DFT results

At the r2SCAN meta-GGA level, Tl2BiF5 (P21/m) shows a net spin moment of 0.00 μB per atom.
According to r2SCANh, Li3PS4 (I-42m) has a calculated energy gap of 3.98 eV.
According to DD-RSH-CAM with spin-orbit coupling, RbK2Ag3As2 (R-3m) has a calculated difference between the lowest direct and fundamental band gaps (E_dir − Eg) in DD-RSH-CAM of 0.00 eV.
According to HSE06 hybrid DFT, CrTcF6 (R-3) has an Eg (HSE06) of 1.57 eV.
According to r2SCAN meta-GGA, ZrVF6 (Fm-3m) has a calculated density of 3.15 g cm⁻³, a signed distance to the hull of all other phases (positive above) of -1 meV atom⁻¹ and a cohesion energy of 5.62 eV atom⁻¹.
According to r2SCAN meta-GGA, Ca3Mn3Sn2Ge (P-62m) has a volume per atom of 23.5 Å³ per atom.
According to r2SCAN meta-GGA, Cs2Ni3Se4 (Fmmm) has an energy required to release solid Se of 1.07 eV atom⁻¹ and a mass fraction released as Se in the first step of 31.3 %.
At the DFT (PBE) level, Nd2Mg2Ru (I4/mmm) shows a volume per atom of 25.6 Å³ per atom.